Simulation summary

When Mg2Te3 [C2/c] is calculated with r²SCAN+rVV10, the average frequency weighted by the Mg partial VDOS is 193 cm-1 and the average frequency weighted by the Te partial VDOS is 94 cm-1.